Computed values

According to HSE06, a substitutional Eu impurity at the Ba site (10-fold site) in monoclinic BaHBr2 [P2/m] (1 out of 8) (remark: doubtful) has a theoretical maximum gap around the Fermi energy of 4.127 eV.

At the optB86b-vdW level, NbMoSeTe3 [P3m1] shows a density of electronic states g(E) within roughly 0.4 eV on either side of the Fermi level of 0.565 states/eV per atom.

At the PBEsol level, tetragonal Y2Pd12BiSb [I4/mmm] shows a volume of 16.5 Å^3/atom.

At the LDA level, a substitutional Au impurity at the Pd site in L12 Pd3Sn [Pm-3m] (1 out of 24) (remark: doubtful: it includes the strain energy of another functional's geometry) shows a substitutional energy of 0.21 eV.

According to PBEsol, a (001) slab of RuIr3Co (thickness t ≈ 10 Å (ordered-cell indices), Rh substitution at the outermost Ir sites) has a density of electronic states g(E) within roughly 0.2 eV on either side of the Fermi level of 1.272 states/eV per atom, a degree of spin polarisation around EF of 0.61 % and a largest atomic spin magnetic moment of 1.319 μB.

According to HSE06, a substitutional Ga impurity at the Zn site (site 2 of 2) in tetragonal Cd2Hg3Zn3Te8 [P-4] (1 out of 6) (remark: doubtful: it includes the strain energy of another functional's geometry) has a substitutional energy of 1.28 eV.

At the r2SCAN level, a (110)-oriented cubic ScAuZnAl surface [F-43m] (6.8 Å thin film) shows a density of electronic states g(E) within roughly 0.2 eV on either side of the Fermi level of 0.542 states/eV per atom.

At the SOGGA level, a (101)-oriented tetragonal ScCr2Ga4 surface [I4/mmm] (3.9 Å thin film) shows a workfunction of 4.54 eV.